{"formula": "m-phase Hf0.5Zr0.5O2 (P21/c) containing germanium at 3.12% and titanium at 3.12% of all cations", "case": "no applied stress, one SQS realization with cell contents Hf15Zr15GeTiO64", "xc": "r2SCAN+rVV10", "remark": "not checked against measurements", "energy relative to the polar orthorhombic Pca2_1 phase [meV per formula unit]": -38.1}
{"formula": "antipolar orthorhombic (Pbca) ZrO2 with Se on 3.12% of the anion sites", "case": "no applied stress or strain, modeled with a Zr32O62Se2 cell", "xc": "HSE06 on r2SCAN+rVV10 geometries", "remark": "not checked against measurements", "energy relative to the polar orthorhombic Pca2_1 phase [meV per formula unit]": -15.0}
{"formula": "anion-site Se-doped P21/c monoclinic HfO2 at 3.12% of anion sites", "case": "no applied stress or strain, modeled with a Hf32O62Se2 cell", "xc": "PBEsol", "remark": "not checked against measurements", "energy relative to the polar orthorhombic Pca2_1 phase [meV per formula unit]": -67.6}
{"formula": "antipolar orthorhombic (Pbca) Hf0.5Zr0.5O2 with Al on 6.25% of the cation sites and Cl on 3.12% of the anion sites", "case": "stress-free, one quasi-random Hf15Zr15Al2O62Cl2 cell", "xc": "LDA", "remark": "not checked against measurements", "energy relative to the polar orthorhombic Pca2_1 phase [meV per formula unit]": 2.8}
{"formula": "La,H-codoped t-HfO2 (P42/nmc) with 6.25% La on the cation sublattice and 3.12% H on the anion sublattice", "case": "no applied stress, one SQS realization with cell contents Hf30La2O62H2", "xc": "r2SCAN", "remark": "the same calculation in r2SCAN+rVV10 missed its lab check; the tetragonal cell is distorted, and is tetragonal only on average", "energy relative to the polar orthorhombic Pca2_1 phase [meV per formula unit]": 64.5}
{"formula": "(Sr,Ta)-codoped HfO2 in the non-polar Pbcn phase, with Sr on 3.12% and Ta on 6.25% of cation sites", "case": "no applied stress, one SQS realization with cell contents Hf29Ta2SrO64", "xc": "PBEsol", "remark": "not checked against measurements", "energy relative to the polar orthorhombic Pca2_1 phase [meV per formula unit]": 55.3}
{"formula": "tetragonal (P42/nmc) HfO2 co-doped with 3.12 at.% Sr and 3.12 at.% Mo (cation basis)", "case": "no applied stress, one SQS realization with cell contents Hf30SrMoO64", "xc": "r2SCAN+rVV10", "remark": "this method missed its lab check; the tetragonal cell is distorted, and is tetragonal only on average", "energy relative to the polar orthorhombic Pca2_1 phase [meV per formula unit]": 39.7}
{"formula": "germanium and titanium co-doped Hf0.5Zr0.5O2, antipolar orthorhombic phase (Pbca), at 6.25% and 6.25% of cation sites, respectively", "case": "no applied stress, one SQS realization with cell contents Hf14Zr14Ge2Ti2O64", "xc": "r2SCAN+rVV10", "remark": "not checked against measurements", "energy relative to the polar orthorhombic Pca2_1 phase [meV per formula unit]": 18.8}
{"formula": "antipolar orthorhombic (Pbca) Hf0.75Zr0.25O2 with Sr on 6.25% of the cation sites and compensating vacancies on 3.12% of the O sites", "case": "stress-free, one quasi-random Hf23Zr7Sr2O62 cell", "xc": "r2SCAN+rVV10", "remark": "not checked against measurements", "energy relative to the polar orthorhombic Pca2_1 phase [meV per formula unit]": -27.8}
{"formula": "monoclinic P21/c Hf0.25Zr0.75O2 with 6.25% cation-site Mg doping and 3.12% of O sites vacant for charge compensation", "case": "no applied stress, one SQS realization with cell contents Zr23Hf7Mg2O62", "xc": "r2SCAN", "remark": "not checked against measurements", "energy relative to the polar orthorhombic Pca2_1 phase [meV per formula unit]": -53.5}
{"formula": "monoclinic P21/c Hf0.25Zr0.75O2 with 6.25% cation-site Ba doping and 3.12% of O sites vacant for charge compensation", "case": "no applied stress, one SQS realization with cell contents Zr23Hf7Ba2O62", "xc": "PBEsol", "remark": "not checked against measurements", "energy relative to the polar orthorhombic Pca2_1 phase [meV per formula unit]": -27.4}
{"formula": "tetragonal (P42/nmc) HfO2 co-doped with 6.25 at.% Ba and 12.5 at.% Nb (cation basis)", "case": "no applied stress, one SQS realization with cell contents Hf26Nb4Ba2O64", "xc": "LDA", "remark": "the same calculation in r2SCAN+rVV10 missed its lab check; the tetragonal cell is distorted, and is tetragonal only on average", "energy relative to the polar orthorhombic Pca2_1 phase [meV per formula unit]": 22.2}
{"formula": "monoclinic P21/c HfO2 with 12.5% cation-site Eu doping and 3.12% of O sites vacant for charge compensation", "case": "no applied stress, one SQS realization with cell contents Hf28Eu4O62", "xc": "r2SCAN+rVV10", "remark": "not checked against measurements", "energy relative to the polar orthorhombic Pca2_1 phase [meV per formula unit]": -15.4}
{"formula": "tetragonal (P42/nmc) HfO2 co-doped with 12.5 at.% Y and 6.25 at.% Mo (cation basis)", "case": "no applied stress, one SQS realization with cell contents Hf26Y4Mo2O64", "xc": "HSE06 on r2SCAN+rVV10 geometries", "remark": "the same calculation in r2SCAN+rVV10 missed its lab check; the tetragonal cell is distorted, and is tetragonal only on average", "energy relative to the polar orthorhombic Pca2_1 phase [meV per formula unit]": -10.5}
{"formula": "antipolar orthorhombic (Pbca) Hf0.75Zr0.25O2 with Si on 3.12% of the cation sites", "case": "stress-free, one quasi-random Hf23Zr8SiO64 cell", "xc": "PBEsol", "remark": "not checked against measurements", "energy relative to the polar orthorhombic Pca2_1 phase [meV per formula unit]": -3.4}
{"formula": "monoclinic P21/c Hf0.25Zr0.75O2 with 3.12% cation-site Sr doping and 1.56% of O sites vacant for charge compensation", "case": "no applied stress, one SQS realization with cell contents Zr24Hf7SrO63", "xc": "LDA", "remark": "not checked against measurements", "energy relative to the polar orthorhombic Pca2_1 phase [meV per formula unit]": -28.2}
{"formula": "charge-compensated Tb-doped tetragonal Hf0.5Zr0.5O2 (P42/nmc) with Tb on 6.25% of cation sites and vacancies on 1.56% of O sites", "case": "no applied stress, one SQS realization with cell contents Hf15Zr15Tb2O63", "xc": "LDA", "remark": "the same calculation in r2SCAN+rVV10 missed its lab check", "energy relative to the polar orthorhombic Pca2_1 phase [meV per formula unit]": 1.1}
{"formula": "m-phase ZrO2 (P21/c) containing yttrium at 6.25% and vanadium at 6.25% of all cations", "case": "no applied stress, one SQS realization with cell contents Zr28Y2V2O64", "xc": "r2SCAN", "remark": "not checked against measurements", "energy relative to the polar orthorhombic Pca2_1 phase [meV per formula unit]": -35.6}
{"formula": "baddeleyite-type (P21/c) HfO2 with La substituting 6.25% of the cations, dopant-compensating vacancies on 1.56% of the O sites and additional uncompensated vacancies on 3.12% of the O sites", "case": "no applied stress, one SQS realization with cell contents Hf30La2O61", "xc": "LDA", "remark": "not checked against measurements", "energy relative to the polar orthorhombic Pca2_1 phase [meV per formula unit]": -18.8}
{"formula": "tetragonal (P42/nmc) HfO2 with Y on 12.5% of the cation sites and compensating vacancies on 3.12% of the O sites, with the dopants clustered on neighbouring sites", "case": "stress-free, Hf28Y4O62 cell", "xc": "LDA", "remark": "the same calculation in r2SCAN+rVV10 missed its lab check", "energy relative to the polar orthorhombic Pca2_1 phase [meV per formula unit]": -13.8}
{"formula": "monoclinic P21/c Hf0.5Zr0.5O2 with 6.25% cation-site Tm doping and 1.56% of O sites vacant for charge compensation", "case": "no applied stress, one SQS realization with cell contents Hf15Zr15Tm2O63", "xc": "r2SCAN", "remark": "not checked against measurements", "energy relative to the polar orthorhombic Pca2_1 phase [meV per formula unit]": -47.8}
{"formula": "antipolar orthorhombic (Pbca) Hf0.25Zr0.75O2 with La on 6.25% of the cation sites and compensating vacancies on 1.56% of the O sites", "case": "stress-free, one quasi-random Zr23Hf7La2O63 cell", "xc": "PBEsol", "remark": "not checked against measurements", "energy relative to the polar orthorhombic Pca2_1 phase [meV per formula unit]": -6.2}
{"formula": "tetragonal (P42/nmc) HfO2 co-doped with 3.12 at.% Y and 3.12 at.% P (cation basis)", "case": "no applied stress, one SQS realization with cell contents Hf30YPO64", "xc": "r2SCAN+rVV10", "remark": "this method missed its lab check", "energy relative to the polar orthorhombic Pca2_1 phase [meV per formula unit]": -11.3}
{"formula": "monoclinic (P21/c) Hf0.5Zr0.5O2 with La on 6.25% of the cation sites, compensating vacancies on 1.56% of the O sites and uncompensated vacancies on 1.56% of the O sites", "case": "stress-free, one quasi-random Hf15Zr15La2O62 cell", "xc": "HSE06 on r2SCAN+rVV10 geometries", "remark": "not checked against measurements", "energy relative to the polar orthorhombic Pca2_1 phase [meV per formula unit]": -35.4}
{"formula": "baddeleyite-type (P21/c) HfO2 with Sr substituting 3.12% of the cations, dopant-compensating vacancies on 1.56% of the O sites and additional uncompensated vacancies on 3.12% of the O sites", "case": "no applied stress, one SQS realization with cell contents Hf31SrO61", "xc": "HSE06 on r2SCAN+rVV10 geometries", "remark": "not checked against measurements", "energy relative to the polar orthorhombic Pca2_1 phase [meV per formula unit]": -46.3}
{"formula": "m-phase HfO2 (P21/c) containing silicon at 3.12% and tin at 3.12% of all cations", "case": "no applied stress, one SQS realization with cell contents Hf30SiSnO64", "xc": "r2SCAN+rVV10", "remark": "not checked against measurements", "energy relative to the polar orthorhombic Pca2_1 phase [meV per formula unit]": -39.6}
{"formula": "m-phase Hf0.5Zr0.5O2 (P21/c) containing gallium at 6.25% and phosphorus at 6.25% of all cations", "case": "no applied stress, one SQS realization with cell contents Hf14Zr14Ga2P2O64", "xc": "r2SCAN+rVV10", "remark": "not checked against measurements", "energy relative to the polar orthorhombic Pca2_1 phase [meV per formula unit]": -47.9}
{"formula": "m-phase HfO2 (P21/c) containing aluminum at 9.38% and vanadium at 9.38% of all cations", "case": "no applied stress, one SQS realization with cell contents Hf26Al3V3O64", "xc": "PBEsol", "remark": "not checked against measurements", "energy relative to the polar orthorhombic Pca2_1 phase [meV per formula unit]": -60.7}
{"formula": "tetragonal (P42/nmc) Hf0.5Zr0.5O2 with La on 6.25% of the cation sites and Cl on 3.12% of the anion sites", "case": "stress-free, one quasi-random Hf15Zr15La2O62Cl2 cell", "xc": "r2SCAN", "remark": "the same calculation in r2SCAN+rVV10 missed its lab check; the tetragonal cell is distorted, and is tetragonal only on average", "energy relative to the polar orthorhombic Pca2_1 phase [meV per formula unit]": 25.3}
{"formula": "P42/nmc tetragonal polymorph of ZrO2 with 3.12% of the anion sites substituted by N and 3.12% by Cl", "case": "no applied stress or strain, modeled with a Zr32O60N2Cl2 cell", "xc": "LDA", "remark": "the same calculation in r2SCAN+rVV10 missed its lab check; the tetragonal cell is distorted, and is tetragonal only on average", "energy relative to the polar orthorhombic Pca2_1 phase [meV per formula unit]": 22.2}
{"formula": "non-polar orthorhombic (Pbcn) HfO2 with Si on 6.25% of the cation sites and Ce on 6.25% of the cation sites", "case": "stress-free, one quasi-random Hf28Si2Ce2O64 cell", "xc": "HSE06 on r2SCAN+rVV10 geometries", "remark": "not checked against measurements", "energy relative to the polar orthorhombic Pca2_1 phase [meV per formula unit]": -5.4}
{"formula": "tetragonal (P42/nmc) Hf0.5Zr0.5O2 co-doped with 9.38 at.% Ga and 9.38 at.% V (cation basis)", "case": "no applied stress, one SQS realization with cell contents Hf13Zr13Ga3V3O64", "xc": "r2SCAN+rVV10", "remark": "this method missed its lab check; the tetragonal cell is distorted, and is tetragonal only on average", "energy relative to the polar orthorhombic Pca2_1 phase [meV per formula unit]": -39.0}